{"formula": "orthorhombic MgB₇(010)/tetragonal InGaP₂(100) [zincblende (110)] junction", "xc": "r2SCAN+rVV10", "interfacial work of separation [J m-2]": 2.83, "shortest distance across the interface [Å]": 2.01, "dipole potential step across the interface [eV]": -0.77}
{"formula": "rhombohedral MgAl₂Se₄(0001)/cubic AlAs(110) junction", "xc": "r2SCAN+rVV10", "interfacial work of separation [J m-2]": 0.17, "shortest distance across the interface [Å]": 3.58, "dipole potential step across the interface [eV]": -0.06}
{"formula": "2L-FeGa₂S₄", "xc": "r2SCAN+rVV10", "interfacial normal stiffness [GPa/nm]": 46.8, "shear stiffness [GPa/nm]": 12.0, "z_min(upper-layer nuclei) − z_max(lower-layer nuclei) [Å]": 3.187}
{"formula": "BiCa gate electrode on amorphous ZrO₂", "xc": "r2SCAN", "remark": "a learned potential made the glass; this method failed a lab check: effective work function on HfO₂", "effective work function [eV]": 3.583}